| Formula | Space group | Case | Method | Remark | Result |
|---|---|---|---|---|---|
| gas-phase dissociation CuCp(C2H4) → Cu(C2H4) + Cp | - | - | PBE0-D3(BJ)//ωB97X-D3(BJ) | not checked against measurements | bond dissociation energy at 0 K 3.73 eV |
| β-Si3N4 | P63/m | interstitial Au, net spin 1 μB at charge -2 and 0 μB at charge -3 | HISS | one charge is never the lowest (negative U); such barriers missed their lab check, and real ones can be far lower | classical capture barrier from the configuration-coordinate curves (electron capture at charge -2) 0.01 eV; Marcus capture barrier (electron capture at charge -2) 0.01 eV |